BaTiO3(110) [P4mm]/CdO(100) [Fm-3m] stack by r2SCAN+rVV10 → work of separation 0.83 J/m², shortest distance across 2.22 Å, interface dipole -0.05 eV